* CaGa2Al (space group Pnma), (001) surface, 5.6 Å film: HSE06 E_vac − E_F 3.76 eV